Calculated properties

r²SCAN gives Eu3PbO (Pm-3m) a magnetic moment of 4.20 μB/atom.